DFT results

Q: What does r²SCAN+rVV10 give for tetragonal Mo₂CsAs₂ [I4/mmm, no. 139]?
A: The net moment is 0.0 μB/atom.